DFT results

r²SCAN gives the (01-13) face of CuHf2BTe2 (space group P3m1, No. 156) a surface energy per unit area of 0.7 J/m².